strontium orthotellurate (Sr3TeO6) [#148] by DFT (r2SCAN) → mean electron effective mass 0.48 electron masses
K3PrTm2Se6 [#12] by r2SCAN+rVV10 → mean electron effective mass 0.53 electron masses
Ni3(P2O7)2 [#1] by r2SCAN+U → mean electron effective mass 26.00 electron masses
NaNb3Te4O16 [#11] by DFT (r2SCAN) → mean electron effective mass 1.70 electron masses
C5H5BrCuIN2 [#14] by r2SCAN+rVV10 → mean electron effective mass 3.30 electron masses
RbTlMo2O8 [#164] by DFT (r2SCAN) → mean electron effective mass 8.40 electron masses
Cs3KPo2 [#115] by r2SCAN+rVV10 → mean electron effective mass 0.30 electron masses
cubic perovskite rubidium magnesium fluoride by DFT (r2SCAN) → mean electron effective mass 0.48 electron masses
Rb2Cd3Cl8 [#12] by r2SCAN+rVV10 → mean electron effective mass 0.47 electron masses
YFeCrO5 [#14] by r2SCAN+U → mean electron effective mass 3.20 electron masses
Li2LaTbO2Se2 [#99] by DFT (r2SCAN) → mean electron effective mass 1.20 electron masses
ZnVF6 [#2] by r2SCAN+U → mean electron effective mass 14.00 electron masses